(001) Tl2CO3 surface [C2/m, #12], 12.8 Å thick film
functional: DFT-PBEsol
calculated lowest direct bandgap: 2.970 eV

Nb2WS5Se [Cm], sheet, 1 layer
functional: rVV10
near-Fermi-level density of states (DOS, window half-width ≈ 0.2 eV): 0.697 states/eV per atom

In3Bi3TeSe5 [Cm, #8]
functional: MACE-MPA-0 (machine-learned potential)
volume per atom: 31.5 A^3/atom

intermetallic Hf12TiAl3 [P4/mmm, #123], In substituting for Al (In_{Al}) (site 1 of 2), 1/6 substitution
functional: DFT (r2SCAN)
lattice parameter along the a axis: 4.356 Å
c-axis length: 17.40 Å
mean dopant–neighbour distance over the 12 closest atoms: 3.099 Å
relative change in volume per atom: 0.807 %

MgCuAs (magnesium copper arsenide) [P3m1, #156], neutral Cu vacancy (V_{Cu}) (7-fold site), 54-site supercell
functional: r2SCAN+rVV10
remark: doubtful: the average over energy may be far from the value at the Fermi level itself, and can even change the other way
near-Fermi-level density of states (DOS, window half-width ≈ 0.4 eV): 0.071 states/eV per atom

YBiO4 (yttrium bismuth oxide) [C2/c, #15]
functional: DFT (r2SCAN)
electron effective mass m*: 0.36 m_e

Ru2Cl5I [Amm2, #38]
functional: DFT (r2SCAN)
near-Fermi-level density of states (DOS, window half-width ≈ 0.4 eV): 0.669 states/eV per atom

intermetallic Zr4Ta4Rh [I4/mmm, #139]
functional: HSE12s
near-Fermi-level density of states (DOS, window half-width ≈ 0.4 eV): 0.972 states/eV per atom
alloy formation enthalpy from the I4/mmm parent compounds Zr8Rh and Ta8Rh: 208.9 meV/atom